Computed values

formula	space group	system	functional	remark	result
CaLu2O4	Pnma, No. 62	-	r²SCAN0	without LO-TO splitting	highest zone-center phonon 685 cm-1
Nb5Ta6	C2/m, No. 12	(010) surface plane	r²SCAN+rVV10	-	work function 4.82 eV